formula, symmetry, method, result
Y2Sc2InN5 (yttrium scandium indium nitride), R3m, DFT (PBEsol), density 5.921 g/cm3; average nearest-neighbor distance ⟨dNN⟩ 2.314 Å; a-axis lattice constant 3.314 Å; lattice parameter c 40.03 Å; mean bond length between the In site and its 6 nearest neighbours 2.339 Å
wolframite-type scandium tantalate, -, r2SCAN meta-GGA, density 6.842 g/cm3; average nearest-neighbor distance ⟨dNN⟩ 1.957 Å; a-axis lattice constant 4.816 Å; lattice parameter b 5.703 Å; lattice parameter c 5.125 Å; angle β between the conventional lattice vectors a and c 91.43 degrees